Compound	Symmetry	Case	Method	Remark	Result
reaction Ru(cymene)(tmm)* + O* → Ru(cymene)* + CH2C(CH2)CH2O* on Ru(0001) precovered with 7.5 O per nm²	-	1.59 nm² cell, cymene: p-cymene, tmm: trimethylenemethane	harmonic transition-state theory on optB88-vdW//rev-vdW-DF2	the same calculation in rev-vdW-DF2 missed its lab check on clean surfaces' barriers; only an estimate, as no saddle converged; may be too fast, as any rise to the separated fragments isn't counted	200 °C forward rate constant per site at unit coverages, log10(k/s⁻¹) 6.0; 300 °C forward rate constant per site at unit coverages, log10(k/s⁻¹) 7.2; 400 °C forward rate constant per site at unit coverages, log10(k/s⁻¹) 8.0
a-InGaZnO (In:Ga:Zn = 2:1:2)	-	O atom (bonded to 3 In and 1 Zn at 2.04 to 2.40 Å), non-defective cell, melt-quench realization 4	HSE06 on r2SCAN geometries	such values missed their lab check; a learned potential made the glass; the sign means little, as η is near 1	C_Q(¹⁷O) -3.55 MHz
Si(100)-(2×1), with one Cl on each dimer atom	-	etch step (*Si)2(*SiCl)Si• + F2(g) → (*Si)2(*SiCl)SiF + F(g) (the dangling bond taking F from F2), 1.18 nm² cell	rev-vdW-DF2//r2SCAN+rVV10	not checked against measurements; its electronic state is in doubt; other bonds change too	reaction energy from the separated reactants to the adsorbed products, before desorption -7.37 eV; E_des(product) 3.77 eV
rutile TiO2 with 2 Nd_Ti and 1 V_O per 16-f.u. cell	-	energetically most favorable arrangement found, stress-free (P1), referred to the ideal rutile cell with a ≤ b	r2SCAN+rVV10	this method missed its lab check; the rutile cell is partly reconstructed; the rutile cell can't hold a distortion that may lower it; the cell is polar, so this may be a frozen ferroelectric's response; undoped rutile TiO2 comes out much too soft	frequency of the soft mode polarized along a 204 cm-1; ω_soft (E ∥ b) 54 cm-1; ω_soft (E ∥ c) 57 cm-1; proportion of the ionic dielectric response along a arising from the soft phonon 0.19; soft-mode dielectric strength normalised to the sum over all polar phonons (E ∥ b) 0.13; fraction of the c-axis ionic permittivity due to the soft mode 0.15
B3 AlAs	-	Mg incorporated on the Al sublattice, q = -1, n_def = 1 × 10²⁰ cm⁻³, no scattering by free carriers	PBEsol (partly with r2SCAN force constants) + T-matrix and Boltzmann transport	the same calculation in r2SCAN missed its lab check on dopants that give free carriers; the defect's scattering is probably a little low	κL (300 K, defect IFC perturbation only) 43.5 W/mK
O vacancy near the interface of m-HfO2(001) on a-SiO2	-	d = 3.4 Å from interface 1 into the monoclinic HfO2 layer, site with 3 Hf nearest neighbours	HSE06 hybrid DFT	one site in one model; a metastable level; this method missed its lab check; includes rebonding	vertical trap level, charge 0 to -1, above the monoclinic HfO2 valence band edge 6.13 eV; structural relaxation energy after vertical charging, q = 0 to q = -1 0.69 eV; vertical trap level, charge -1 to 0, above the monoclinic HfO2 valence band edge 3.95 eV; structural relaxation energy after vertical charging, q = -1 to q = 0 1.50 eV; mass-weighted displacement ΔQ between charge states 0 and -1 7.5 amu^½ Å
Pca2₁ HfO2 with an uncompensated oxygen-vacancy concentration of 3.12% of the O sublattice	-	(111) thin film biaxially strained by 0%, Hf32O62 simulation cell, single-domain state, x_1 along the long axis, x_3 along P measured from fluorite	r2SCAN meta-GGA	not checked against measurements	elastic stiffness coefficient c44 (Voigt notation) 96 GPa; elastic stiffness coefficient c55 (Voigt notation) 93 GPa; elastic stiffness coefficient c66 (Voigt notation) 136 GPa
(0001) LaF3 surface	-	reaction La* + DME(g) → La(DME)* (DME = 1,2-dimethoxyethane) at a top La atom (originally bonded to 9 F), in-plane supercell area: 1.33 nm2	RPBE//r2SCAN+rVV10	not checked against measurements	reaction energy ΔE for taking up the ligand 0.21 eV
complex of one oxygen vacancy and one added sulfur atom near the boundary between an amorphous Al2O3 film and bixbyite-phase In2O3(001)	-	0.0 Å deep in bixbyite-phase In2O3, relative to interface 1	HISS	one site in one model; not checked against measurements	passivation reaction energy (negative if exothermic) exchanging atoms with orthorhombic S8 (Fermi level at mid-gap of bixbyite In2O3) -0.22 eV; passivation reaction energy (negative if exothermic) from H2S, releasing H2 (Fermi level at mid-gap of bixbyite In2O3) 0.27 eV
self-trapped holes (a peroxide at charge +2) in amorphous In-Ga-Zn oxide (In:Ga:Zn = 2:3:1)	-	mean over sites at the top of the valence band	HSE06 (relaxed in HSE06)	a learned potential made the glass; not checked against measurements, and a related check on crystals missed	(0/2+) defect level below the bottom of the conduction band 1.88 eV; (+/2+) defect level below the bottom of the conduction band 1.51 eV; donor ionization energy (0/+) 2.19 eV; (0/2+) defect level above the top of the valence band 0.88 eV; (+/2+) defect level above the top of the valence band 1.28 eV; (0/+) defect level above the top of the valence band 0.59 eV
low-density amorphous structure of InGaZnO4 at 5.24 grams per cubic centimetre	-	Zn atom (bonded to 4 O at 1.86 to 2.39 Å), non-defective cell, melt-quench realization 1	r2SCAN meta-GGA	such values missed their lab check; a learned potential made the glass	⁶⁷Zn quadrupole coupling C_Q (eQV_zz/h) 41.1 MHz; electric field gradient asymmetry parameter 0.64
aqueous conversion of [WO2(C4H4O6)(OH)]⁻ (distorted octahedral, singlet, ligand bound by 1 alcohol O and 2 carboxyl O, protonated at alcohol O and carboxyl O) to [WO(C4H3O6)(OH)2]⁻ (octahedral, singlet, ligand bound by 2 alcohol O and 1 carboxyl O, protonated at carboxyl O)	-	balanced by liquid water; ligand, in any protonation state: L-tartrate	LC-ωPBE-D3(BJ)/SMD//B3LYP-D4 with no outer waters	not checked against measurements	standard Gibbs energy difference (products − reactants) at 25 °C 2.2 kJ/mol
amorphous Si3N4 with 4.3 NH2 and 4.3 NH per nm²	-	reaction N-H* + HfCp2Me2 → N-Hf(C5H5)2Me* + CH4 (HfCp2Me2 = bis(cyclopentadienyl)dimethylhafnium) at a full inhibitor layer of acetic acid (bound by AcOH + NH2* → C2H3O2* + NH3; 4.3 per nm²), less one molecule per cell,, 1.16 nm² cell	ωB97M-V//r2SCAN+rVV10	not checked against measurements; its edge-sharing tetrahedra may be unusually reactive; one patch of a glass that a learned potential made; the slab has a lower form	transition-state energy relative to the separated reactants 0.57 eV; activation barrier relative to the adsorbed state 1.62 eV; shift of the transition-state energy by the inhibitor, inhibited less uninhibited surface, each at its best site 0.43 eV; reaction energy to the adsorbed products, relative to the separated reactants -1.67 eV; reaction energy to the fully separated products, referenced to the separated reactants -1.49 eV
monoclinic (P21/c) HfO2 with Y on 3.12% of the cation sites and F on 1.56% of the anion sites	-	stress-free, one quasi-random Hf31YO63F cell	r2SCAN+rVV10	not checked against measurements	energy difference from the polar Pca2_1 phase, E − E(Pca2_1) -40.7 meV per formula unit
gaseous LuF	-	name: lutetium monofluoride	ωB97X-D3(BJ)	-	energy of zero-point vibrations 0.038 eV; ω_harm 607 cm-1
reaction TiCpCl* → TiCl* + (Cp)* on Si-terminated C54-TiSi2(111) precovered with 8.8 Si per nm²	-	periodic surface cell of 1.36 square nanometres	optB88-vdW//rev-vdW-DF2	this method puts whole depositions too far uphill	energy of reaction with all species adsorbed separately 0.92 eV
orthorhombic antipolar Hf0.5Zr0.5O2 (space group No. 61, Pbca) containing cobalt on 9.38% of its cation sites and charge-balancing oxygen vacancies on 4.69% of its O sites	-	relaxed lattice parameters and positions (zero stress), one Zr15Hf14Co3O61 SQS, no configurational averaging	DFT-LDA	not checked against measurements	energy difference from the polar Pca2_1 phase, E − E(Pca2_1) -11.0 meV per formula unit
gas-phase reaction RuO3 → RuO2 + O	-	-	CCSD(T)//PBE0-D3(BJ)	not checked against measurements	heat of reaction, ΔH, at 298 K 438.5 kJ/mol
random bcc W0.25Mo0.75 alloy	-	-	r2SCAN meta-GGA	-	unit-cell edge length a 3.154 angstrom; mean d(Mo-Mo) 2.731 angstrom; average Mo-W bond length 2.732 angstrom; mean d(W-W) 2.737 angstrom
Ru2Lu3Ge3	Cmcm	structure optimized with r2SCAN, axes chosen so that c > b > a	LAK	-	areal ballistic conductance for transport normal to the (111) plane 0.289 ×10¹⁵ S/m²
the gas-phase ligand exchange Rh(CH2CHCH2)3 + AlH3 → RhH(CH2CHCH2)2 + AlH2(CH2CHCH2)	-	-	transition-state theory with Eckart tunneling on PBE0-D3(BJ)//ωB97X-D3(BJ)	not checked against measurements; one step's saddle wasn't found in DFT; overstated, as the saddle lies below the reactants; the pair may be trapped as a complex	log10 of the high-pressure-limit rate constant (cm³ molecule⁻¹ s⁻¹) at 100 °C -12.0; log10 of the high-pressure-limit rate constant (cm³ molecule⁻¹ s⁻¹) at 200 °C -12.4; log10 of the high-pressure-limit rate constant (cm³ molecule⁻¹ s⁻¹) at 300 °C -12.6; log10 of the high-pressure-limit rate constant (cm³ molecule⁻¹ s⁻¹) at 400 °C -12.8
the reaction CH2NCH* → CH2NC* + H* on Si-terminated NiSi2(111)	-	-	harmonic transition-state theory on r2SCAN+rVV10//rev-vdW-DF2	the same calculation in rev-vdW-DF2 missed its lab check on barriers; the surface itself rearranges	log10 kf(200 °C) in s⁻¹ 2.2; log10 kf(300 °C) in s⁻¹ 4.4; log10 kf(400 °C) in s⁻¹ 5.9
amorphous In-Zn oxide (In:Zn = 1:1)	-	In atom (neighbours O at 2.09, 2.12, 2.16, 2.22 and 2.58 Å; nearest metal Zn at 3.00 Å; 2.09 Å from the defect) with the most spin in its sphere at an O vacancy (charge +1; the missing O was bonded to 3 In and 1 Zn; nearest metals Zn at 1.8 Å, In at 2.1 Å, In at 2.1 Å, In at 2.9 Å and In at 3.1 Å)	HSE06 on r2SCAN geometries	not checked against measurements; a learned potential made the glass; it may ionize in a larger cell; this method's Ga and In couplings were 30 to 70% too small in two measured radicals; the isotropic part lacks core polarization; this form is never the stable one in HSE06	¹¹⁵In isotropic hyperfine coupling constant 1671 MHz; weakest principal hyperfine coupling to the indium-115 nucleus 1616 MHz; middle eigenvalue of the In-115 hyperfine matrix (ordered by magnitude) 1621 MHz; ¹¹⁵In A-tensor principal value (largest by absolute value) 1777 MHz
the gas-phase reaction GeEt4 → GeHEt3 + C2H4	-	-	transition-state theory on ωB97M-V//PBE0-D3(BJ)	not checked against measurements	log10 k∞ (s⁻¹) at 200 °C -27.6; log10 k∞ (s⁻¹) at 300 °C -20.3; log10 k∞ (s⁻¹) at 400 °C -15.1